DFT results

Compound & Symmetry & Case & Functional & Remark & Result \\
\hline
hydroxylated m-HfO2(-111) with terminal and bridging OH coverages of 2.3 and 2.3 nm⁻² & - & C atom (bonded to 3 H and C; one of 3 alike) of intact adsorbed tBuOH, θ = 0.76 nm⁻² & r2SCAN on r2SCAN+rVV10 geometries & - & net Bader charge of the carbon atom in the ground state 0.01 e; C Bader charge (core-hole state, incl. hole charge) -1.09 e; Bader electrons gained by the adsorbate upon core-hole creation (overestimates the charge transfer) 0.10 \\
bare Ge(100), with buckled dimers (p(2×2)) & - & C atom (bonded to H and 2 C; one of 2 alike) of intact adsorbed thiophene, coverage 0.78 per nm² & r2SCAN on r2SCAN+rVV10 geometries & less sure, as electrons probably drifted into a level that the hole pulls down & C Bader charge (core-hole state, incl. hole charge) -1.25 e; Bader electrons gained by the adsorbate upon core-hole creation (overestimates the charge transfer) 0.44 \\
β-Si3N4(0001) with 6.0 NH2 and 6.0 NH per nm² & - & C atom (in a molecule with no bond to the surface; bonded to 4 C) of intact adsorbed tBuCOOH, coverage 0.67 per nm² & r2SCAN on r2SCAN+rVV10 geometries & - & net Bader charge of the carbon atom in the ground state 0.09 e; C Bader charge (core-hole state, incl. hole charge) -1.01 e; Bader electrons gained by the adsorbate upon core-hole creation (overestimates the charge transfer) 0.07 \\
(101) face of alpha-cristobalite SiO2 carrying 4.9 hydroxyls per square nanometre as single silanols & - & C atom (in C12H21O5Ti; bonded to 3 C and Ti; C-C 1.46 to 1.53 Å, C-Ti 2.18 Å) of the adsorbed product of the step O-Ti(C5Me5)(OMe)2* + O3 → O-Ti(OMe)2(C5Me5O3)* (earlier: Ti(C5Me5)(OMe)3 binds at O-H and loses OMe as MeOH), θ = 0.61 nm⁻² & r2SCAN on r2SCAN+rVV10 geometries & the product may have lower forms & net Bader charge of the carbon atom in the ground state -0.23 e; C Bader charge (core-hole state, incl. hole charge) -1.17 e; Bader electrons gained by the adsorbate upon core-hole creation (overestimates the charge transfer) 0.12 \\
clean Co(0001) surface & - & C atom (bonded to H and 2 N; C-N 1.32 to 1.34 Å) of intact adsorbed 1,2,4-triazole, θ = 1.19 nm⁻² & r2SCAN on r2SCAN+rVV10 geometries & a charge-transfer final state, so the main line may lie higher & C Bader charge (core-hole state, incl. hole charge) -0.25 e; spin magnetic moment localised on the carbon site with the core-level vacancy present -0.16 μB; Bader electrons gained by the adsorbate upon core-hole creation (overestimates the charge transfer) 0.81 \\
bare amorphous Al2O3 & - & C atom (bonded to 3 H and Al; one of 2 alike) of intact adsorbed AlMe3, coverage 0.90 per nm² & r2SCAN on r2SCAN+rVV10 geometries & one small patch, and a learned potential made the glass; at best metastable, as a reacted form is lower & net Bader charge of the carbon atom in the ground state -0.76 e; C Bader charge (core-hole state, incl. hole charge) -1.37 e; Bader electrons gained by the adsorbate upon core-hole creation (overestimates the charge transfer) 0.06; spread of the C 1s initial-state shifts across like atoms (highest minus lowest) 0.17 eV \\
Ru(0001), with a quarter layer of O in hcp hollows (2×2) & - & C atom (in a molecule with no bond to the surface; bonded to 2 H, O and C) of intact adsorbed SiMe3(OEt), coverage 0.99 per nm² & r2SCAN on r2SCAN+rVV10 geometries & - & net Bader charge of the carbon atom in the ground state 0.49 e; C Bader charge (core-hole state, incl. hole charge) -0.58 e; Bader electrons gained by the adsorbate upon core-hole creation (overestimates the charge transfer) 0.29 \\
hydroxylated wurtzite ZnO(10-10), with 3.0 terminal OH, 3.0 bridging OH and 3.0 H2O per nm² & - & C atom (in C5HF6O2; bonded to 3 F and C; one of 2 alike) of reacted hexafluoroacetylacetone (enol) (split into C5HF6O2 (on Zn) and H (on O)), coverage 0.75 per nm² & r2SCAN on r2SCAN+rVV10 geometries & other products may be lower & net Bader charge of the carbon atom in the ground state 1.83 e; C Bader charge (core-hole state, incl. hole charge) 0.90 e; Bader electrons gained by the adsorbate upon core-hole creation (overestimates the charge transfer) 0.10 \\
clean (10-10)-oriented AlN surface & - & C atom (in C4H10AlO; bonded to H, O and 2 C) of reacted AlMe2(OiPr) (split into C4H10AlO (on Al and N) and CH3 (on Al)), θ = 0.59 nm⁻² & r2SCAN on r2SCAN+rVV10 geometries & other products may be lower & net Bader charge of the carbon atom in the ground state 0.50 e; C Bader charge (core-hole state, incl. hole charge) -0.59 e; Bader electrons gained by the adsorbate upon core-hole creation (overestimates the charge transfer) 0.15 \\
clean Mo(110) surface & - & C atom (in C8H21N2Si; bonded to 3 H and C; one of 6 alike) of reacted SiH2(NHtBu)2 (split into C8H21N2Si (on Mo) and H (on Mo)), θ = 0.65 nm⁻² & r2SCAN on r2SCAN+rVV10 geometries & other products may be lower & net Bader charge of the carbon atom in the ground state 0.00 e; C Bader charge (core-hole state, incl. hole charge) -1.12 e; Bader electrons gained by the adsorbate upon core-hole creation (overestimates the charge transfer) 0.48; spread of the C 1s initial-state shifts across like atoms (highest minus lowest) 0.26 eV \\
bare MgO(100) & - & C atom (bonded to H, 2 C and Co; one of 5 alike) of intact adsorbed CoCp(CO)2, coverage 0.71 per nm² & r2SCAN on r2SCAN+rVV10 geometries & less sure, as electrons probably drifted into a level that the hole pulls down & C Bader charge (core-hole state, incl. hole charge) -1.21 e; Bader electrons gained by the adsorbate upon core-hole creation (overestimates the charge transfer) 0.12 \\
clean Cu(111) surface & - & C atom (bonded to O and Co; one of 2 alike) of intact adsorbed dicobalt hexacarbonyl tert-butylacetylene, θ = 0.67 nm⁻² & r2SCAN on r2SCAN+rVV10 geometries & partly dissociated, with a bond stretched by over 18% & net Bader charge of the carbon atom in the ground state 1.01 e; C Bader charge (core-hole state, incl. hole charge) 0.37 e; Bader electrons gained by the adsorbate upon core-hole creation (overestimates the charge transfer) 0.90; spread of the C 1s initial-state shifts across like atoms (highest minus lowest) 0.17 eV \\
Si(100)-(2×1), with one OH and one H on each dimer, and every OH on the same side of the row & - & C atom (in C3HCoNO4; bonded to O and Co; one of 3 alike) of reacted Co(CO)3(NO) (turned into C3HCoNO4 (with H from the slab, on Si)), coverage 0.85 per nm² & r2SCAN on r2SCAN+rVV10 geometries & the surface is metastable, as it has a lower form; other products may be lower; less sure, as electrons probably drifted into a level that the hole pulls down & C Bader charge (core-hole state, incl. hole charge) 0.48 e; Bader electrons gained by the adsorbate upon core-hole creation (overestimates the charge transfer) 0.40 \\
GaN (10-10) face with all top gallium sites singly occupied by NH2 and all top nitrogen sites singly occupied by hydrogen & - & C atom (in C5H7O2, which has no bond to the surface; bonded to H and 2 C) of reacted acetylacetone (enol) (split into C5H7O2 (with no bond to the surface) and H (on N)), θ = 1.01 nm⁻² & r2SCAN on r2SCAN+rVV10 geometries & other products may be lower & net Bader charge of the carbon atom in the ground state -0.09 e; C Bader charge (core-hole state, incl. hole charge) -1.26 e; Bader electrons gained by the adsorbate upon core-hole creation (overestimates the charge transfer) 0.11 \\
clean W(110) surface & - & C atom (bonded to H, 2 C and Co; one of 5 alike) of intact adsorbed CoCp(CO)2, θ = 0.88 nm⁻² & r2SCAN on r2SCAN+rVV10 geometries & at best metastable, as a reacted form is lower & net Bader charge of the carbon atom in the ground state -0.14 e; C Bader charge (core-hole state, incl. hole charge) -1.25 e; Bader electrons gained by the adsorbate upon core-hole creation (overestimates the charge transfer) 0.76; spread of the C 1s initial-state shifts across like atoms (highest minus lowest) 0.20 eV \\
clean (100)-oriented TiN surface & - & C atom (in C4H12HfN2; bonded to 3 H and N; C-N 1.44 Å) of the adsorbed product of the step Hf(NMe2)3* → Hf(NMe2)2* + NMe2* (earlier: Hf(NMe2)4 dissociates at its bond to NMe2), θ = 0.86 nm⁻² & r2SCAN on r2SCAN+rVV10 geometries & the program warned about the relaxation's electronic state; the product may have lower forms; the hole is probably overscreened in this small cell & C Bader charge (core-hole state, incl. hole charge) -0.75 e; Bader electrons gained by the adsorbate upon core-hole creation (overestimates the charge transfer) 0.70 \\
orthorhombic zirconium disilicide & Cmcm, No. 63 & C interstitial (C(i)), most favorable position, C surrounded by 3 Si and 2 Zr atoms & r²SCAN & - & partial charge on carbon from Bader analysis -2.55 e; C Bader volume 13.4 Å^3 \\
clean (111)-oriented Cu2O surface & - & C atom (bonded to H, N and C; one of 2 alike) of intact adsorbed pyridine, θ = 0.81 nm⁻² & r2SCAN on r2SCAN+rVV10 geometries & another termination may be more stable; the surface is metastable, as it has a lower form; includes a rearrangement of the slab; less sure, as electrons probably drifted into a level that the hole pulls down & C Bader charge (core-hole state, incl. hole charge) -0.72 e; Bader electrons gained by the adsorbate upon core-hole creation (overestimates the charge transfer) 0.31 \\
4H-SiC & P63mc & B on C's site next to B on C's site, 4H polytype, charge 0, on the C site with 4 Si at 1.89 Å, atom: C with 4 Si at 1.89 to 1.91 Å, 3.2 Å from the defect & r²SCAN & - & net Bader charge on C in the ground state -2.67 e; change in C Bader charge relative to the perfect crystal 0.06 e \\
adsorbate-free β-Ga2O3(010) & - & C atom (in C2H6N; bonded to 3 H and N; one of 2 alike) of reacted SiMe2(NMe2)2 (split into C4H12NSi (on Ga and O) and C2H6N (on Ga)), θ = 0.73 nm⁻² & r2SCAN on r2SCAN+rVV10 geometries & the surface is metastable, as it has a lower form; other products may be lower & net Bader charge of the carbon atom in the ground state 0.21 e; C Bader charge (core-hole state, incl. hole charge) -0.80 e; Bader electrons gained by the adsorbate upon core-hole creation (overestimates the charge transfer) 0.21; spread of the C 1s initial-state shifts across like atoms (highest minus lowest) 0.08 eV \\
hydroxylated hexagonal La2O3(0001) surface at a coverage of 10.0 OH nm⁻² & - & C atom (in C5H7O2; bonded to 3 H and C; one of 2 alike) of reacted acetylacetone (enol) (split into C5H7O2 (on La) and H (on O)), θ = 0.83 nm⁻² & r2SCAN on r2SCAN+rVV10 geometries & one of several forms of this termination; the surface is metastable, as it has a lower form; other products may be lower; a little less sure, as it converged slowly & C Bader charge (core-hole state, incl. hole charge) -1.14 e; Bader electrons gained by the adsorbate upon core-hole creation (overestimates the charge transfer) 0.11 \\